Within rev-vdW-DF2, the reaction SiIN(C(CH3)(NCH3))(CH3)* → SiN(C(CH3)(NCH3))(CH3)* + I* on Sc/Si-terminated ScSi(010) (axes c < a < b) (remark: the barrier may be far too high, as the path may not begin at the reactant's lowest pose) is found to have a Si-I separation at the saddle point for the dissociating bond of 3.05 Å, an abs(ν_imag) at the TS, rigid slab of 20 1/cm, a net adsorbate charge at the transition state from Bader analysis of -1.93 e and a ΔE_ZPE‡ for the forward reaction of -0.06 eV.